Computed values

According to r2SCAN+rVV10, Ag$_3$GeTe$_4$ (#121) has a centroid of the occupied Te 5s PDOS (E$_F$ = 0) of -11.21 eV, a 5p-projected electron count per Te site in the occupied bands of 4.5 and a centroid of the occupied Te 5p PDOS (E$_F$ = 0) of -2.61 eV. At the r2SCAN+rVV10 level, HfTe$_4$V (#10) shows a centroid of the occupied Te 5p PDOS (E$_F$ = 0) of -2.51 eV. According to r2SCAN meta-GGA, InNi$_2$S$_3$ (#164) has a centroid of the occupied S 3p PDOS (E$_F$ = 0) of -4.16 eV. According to r2SCAN meta-GGA, As$_8$Cu$_5$La$_4$ (#38) has a centroid of the occupied As 4s PDOS (E$_F$ = 0) of -10.99 eV, a 4p-projected electron count per As site in the occupied bands of 3.7 and a centroid of the occupied As 4p PDOS (E$_F$ = 0) of -3.19 eV. According to r2SCAN meta-GGA, CsHfNiS$_3$ (#63) has a centroid of the occupied S 3p PDOS (E$_F$ = 0) of -3.91 eV. At the r2SCAN+rVV10 level, AgGe4Te5 (I4/mmm) shows a centroid of the occupied Te 5s PDOS (E$_F$ = 0) of -11.36 eV, a 5p-projected electron count per Te site in the occupied bands of 4.2 and a centroid of the occupied Te 5p PDOS (E$_F$ = 0) of -2.99 eV. According to r2SCAN+rVV10, MgRbSnTe$_3$ (#11) has a centroid of the occupied Te 5s PDOS (E$_F$ = 0) of -10.85 eV, a 5p-projected electron count per Te site in the occupied bands of 4.8 and a centroid of the occupied Te 5p PDOS (E$_F$ = 0) of -2.19 eV. At the r2SCAN meta-GGA level, As$_3$InIr$_4$La$_2$ (#115) shows a centroid of the occupied As 4p PDOS (E$_F$ = 0) of -4.91 eV. At the r2SCAN+rVV10 level, AlLa$_2$Sb$_4$ (#115) shows a centroid of the occupied Sb 5s PDOS (E$_F$ = 0) of -9.55 eV, a 5p-projected electron count per Sb site in the occupied bands of 3.5 and a centroid of the occupied Sb 5p PDOS (E$_F$ = 0) of -2.85 eV. According to r2SCAN+rVV10, GeIrSe4 (C2/m) has a centroid of the occupied Se 4p PDOS (E$_F$ = 0) of -2.95 eV. At the r2SCAN meta-GGA level, AsPu$_2$S (#166) shows a centroid of the occupied As 4p PDOS (E$_F$ = 0) of -2.40 eV, a 3p-projected electron count per S site in the occupied bands of 4.3 and a centroid of the occupied S 3p PDOS (E$_F$ = 0) of -4.36 eV. At the r2SCAN+rVV10 level, HgSe$_2$Tl$_3$ (#12) shows a centroid of the occupied Se 4p PDOS (E$_F$ = 0) of -2.62 eV. At the r2SCAN meta-GGA level, Zr2Ti2GaC3 (P63/mmc) shows a centroid of the occupied Ga 4p PDOS (E$_F$ = 0) of -2.11 eV, a 2p-projected electron count per C site in the occupied bands of 3.3 and a centroid of the occupied C 2p PDOS (E$_F$ = 0) of -3.00 eV. At the r2SCAN+rVV10 level, BiSb$_5$Y$_6$ (#12) shows a centroid of the occupied Sb 5s PDOS (E$_F$ = 0) of -9.16 eV, a 5p-projected electron count per Sb site in the occupied bands of 3.9 and a centroid of the occupied Sb 5p PDOS (E$_F$ = 0) of -2.30 eV. At the r2SCAN+rVV10 level, CeSb (#123) shows a centroid of the occupied Sb 5p PDOS (E$_F$ = 0) of -2.67 eV. According to r2SCAN+rVV10, BiS$_3$Ti (#62) has a centroid of the occupied S 3p PDOS (E$_F$ = 0) of -3.79 eV. According to r2SCAN+rVV10, As$_4$La$_8$PS$_3$ (#166) has a centroid of the occupied As 4p PDOS (E$_F$ = 0) of -2.43 eV, a 3p-projected electron count per P site in the occupied bands of 3.8, a centroid of the occupied P 3p PDOS (E$_F$ = 0) of -2.57 eV, a 3p-projected electron count per S site in the occupied bands of 4.6 and a centroid of the occupied S 3p PDOS (E$_F$ = 0) of -4.38 eV. According to r2SCAN meta-GGA, AsP$_4$Y$_5$ (#71) has a centroid of the occupied P 3p PDOS (E$_F$ = 0) of -2.22 eV. At the r2SCAN+rVV10 level, Ba$_2$LaS$_3$ (#164) shows a centroid of the occupied S 3p PDOS (E$_F$ = 0) of -3.93 eV. According to r2SCAN meta-GGA, Ag$_2$BBaSe$_4$ (#121) has a centroid of the occupied Se 4p PDOS (E$_F$ = 0) of -2.68 eV. At the r2SCAN+rVV10 level, KNp$_2$S$_4$ (#10) shows a centroid of the occupied S 3p PDOS (E$_F$ = 0) of -3.10 eV. According to r2SCAN+rVV10, Ag$_5$PSe$_4$Te$_2$ (#38) has a centroid of the occupied Te 5p PDOS (E$_F$ = 0) of -3.10 eV, a 4p-projected electron count per Se site in the occupied bands of 4.6 and a centroid of the occupied Se 4p PDOS (E$_F$ = 0) of -3.71 eV. According to r2SCAN meta-GGA, AsSnTi (#129) has a centroid of the occupied As 4s PDOS (E$_F$ = 0) of -11.50 eV, a 4p-projected electron count per As site in the occupied bands of 3.8 and a centroid of the occupied As 4p PDOS (E$_F$ = 0) of -3.48 eV. At the r2SCAN meta-GGA level, As$_4$Co$_3$La$_2$Ru (#115) shows a centroid of the occupied Ru 4d PDOS (E$_F$ = 0) of -2.41 eV, a 4s-projected electron count per As site in the occupied bands of 1.5, a centroid of the occupied As 4s PDOS (E$_F$ = 0) of -11.74 eV, a 4p-projected electron count per As site in the occupied bands of 3.6 and a centroid of the occupied As 4p PDOS (E$_F$ = 0) of -4.18 eV.